Simulation summary

Task: estimate the r2SCAN result for a (100) surface slab of Au3BaGe (thickness ≈ 12 Å, indices referred to the ordered cell, Cu substituted for the outermost Au).
Answer: density of states within about 0.2 eV of the Fermi level 0.393 states/eV per atom

Task: estimate the HISS result for the (11-20) facet of Ag3Pt [R-3m, #166] (7.0 Å thick film).
Answer: work function 4.29 eV

Task: estimate the HSE06 result for La4Co3NiO10 [P-1] (remark: doubtful: the cells may be in different spin or electronic states, so their differences needn't come from the stated change).
Answer: energy of mixing from La2Ni2O5 and La2Co2O5 in the C2/c structure 3.360 meV/atom

Q: What does PBEsol give for the (11-20) facet of AuLaAs [P63/mmc, #194] (4.4 Å thick film)?
A: The density of states within about 0.2 eV of the Fermi level is 0.620 states/eV per atom.

Task: estimate the r2SCAN result for the (0001) facet of Sm-type lithium (14.9 Å thick film).
Answer: surface energy 0.55 J/m2

Task: estimate the r2SCAN result for IrRb2CsO4 [I-4m2, #119].
Answer: theoretical widest gap near the Fermi level 0.586 eV and theoretical gap between filled and empty levels 0.407 eV

Task: estimate the HSE06 result for the Ga_B defect (next to 2 P and 2 Sb) in B4P2AsSb [Pmm2, #25] (1 of 16 replaced).
Answer: substitution energy 1.33 eV

Task: estimate the r2SCAN result for Cu3PtCo3 [R3m, #160].
Answer: volume 12.1 Å³/atom

Q: What does BLYP give for the (100) surface of β-ZrSi [Cmcm] (9.3 Å film) (remark: doubtful: it includes the strain energy of another functional's geometry)?
A: The surface energy is 1.75 J/m2.

Task: estimate the HSE06 result for the (110) surface of CdHgTe2 [I-42d] (9.2 Å film).
Answer: surface energy 0.17 J/m2

Task: estimate the PBEsol result for the (100) surface of SrPtZn [P4/nmm] (10.8 Å film).
Answer: work function 3.08 eV

Q: What does PBEsol give for the Al_Pt defect in L12 InPt3 [Pm-3m, #221] (1 of 24 replaced)?
A: The substitution energy is -1.68 eV.

Q: What does rev-vdW-DF2 give for an isolated sheet of Sn2Te3 [Pnma, #62] (1L)?
A: The formation energy is -0.05 eV/atom.

Q: What does PET-MAD-S 1.6 (machine-learned potential) give for a neutral Pb vacancy (next to 5 Se and 1 Te) in Pb3SnSe3Te [Amm2] (32-atom cell, from the pure elements)?
A: The formation energy is 1.07 eV.

Task: estimate the r2SCAN result for Rb2TeBr4I2 [I4/m, #87].
Answer: volume 39.0 Å³/atom

Task: estimate the r2SCAN result for Ni2InSn [Pmm2].
Answer: lattice constant a 4.371 Å, lattice constant b 5.184 Å and lattice constant c 8.994 Å